First-principles data

We ran r2SCAN on H interstitial near the nitrided SiO2/4H-SiC interface on the polar faces (1.0 Å into the 4H-SiC from interface 1, the Si face, (0001), of 4H-SiC against nitrided SiO2, bonded to 1 C + 1 Si at charge +1, bonded to 2 Si at charge -1) (remark: one site in one model; shallow levels aren't counted; its depth differs with its charge) and found that its q(EF = E_VBM), 4H-SiC is 1 e and its stable defect charge in the n-type limit (EF = E_CBM) of 4H-SiC is -1 e.